Simulation summary

Task: estimate the ωB97X-D3(BJ) result for gaseous Fe(CO)3(py)⁻ (doublet, anion of: tricarbonyl(pyridine)iron).
Answer: zero-point vibrational energy (ZPVE) 3.041 eV

Q: What does ωB97X-D3(BJ) give for gaseous ZrH(iPr)3⁻ (doublet, rearranged, anion of: hydridotriisopropylzirconium)?
A: The zero-point vibrational energy (ZPVE) is 7.574 eV.

Task: estimate the ωB97X-D3(BJ) result for gaseous Co(vtms)(CO)2(NO)⁻ (doublet, anion of: dicarbonyl(nitrosyl)(vinyltrimethylsilane)cobalt).
Answer: zero-point vibrational energy (ZPVE) 4.846 eV